{"formula": "Ti diffusion along the Σ11 (113)[1-10] symmetric tilt grain boundary in bcc Mo", "xc": "DFT-r2SCAN", "remark": "this method missed its lab check", "energy barrier for Ti interstitial or interstitialcy migration along [1-10] [eV]": 1.36, "energy barrier for Ti interstitial or interstitialcy migration along [33-2] [eV]": 1.61}